hexagonal Co-Ga-Al compound CoGa2Al6 (P-62m, #189); r²SCAN; bulk elastic modulus 87 GPa
single-layer GeSe in contact with NiAl(110); r²SCAN+rVV10 with HSE06 band edges (remark: the sheet didn't stay whole; this method failed a lab check: a barrier's change between two contacts, against spectra); n-type barrier height 1.17 eV; p-type barrier height 0.697 eV
ZnSe(110) (F-43m) covered by MgGeP2(101) (I-42d), lattice match 2; r²SCAN+rVV10; work of separation per unit area 0.671 J/m2; shortest nearest-neighbor distance across the interface 2.32 Å; interface dipole potential -0.824 eV
Sn0.0625Ge0.9375/Sn0.125Si0.875, strained to Si0.5Ge0.5 (110); HSE06+SOC; conduction band offset ΔE_c (positive if lower in Sn0.0625Ge0.9375) -0.173 eV; valence band offset ΔE_v (positive if lower in Sn0.125Si0.875) 0.682 eV; calculated E_g(Sn0.0625Ge0.9375) 0.263 eV; calculated E_g(Sn0.125Si0.875) 0.771 eV
P6/mmm TaB2(10-11) on P21212 As2SO6(001); r²SCAN+rVV10 with HSE06 band edges (remark: this method failed a lab check: a barrier's change between two metals on one substrate); n-type barrier height 1.66 eV; p-type barrier height 4.06 eV
Ba3As14(010) (P21/c) covered by Ag(110) (Fm-3m); r²SCAN+rVV10; shortest nearest-neighbor distance across the interface 2.60 Å; interface dipole potential -0.234 eV
Ge(111) (Fd-3m) covered by Ca5P3O12F(11-20) (P63/m); r²SCAN+rVV10; work of separation per unit area 0.767 J/m2; shortest nearest-neighbor distance across the interface 1.89 Å; interface dipole potential -1.67 eV
BL CrGeTe3; r²SCAN+rVV10; normal stiffness 42.6 GPa/nm; shear-mode force constant per unit area 13.2 GPa/nm; vertical separation Δz from the lower layer's top atom to the upper layer's bottom atom 3.51 Å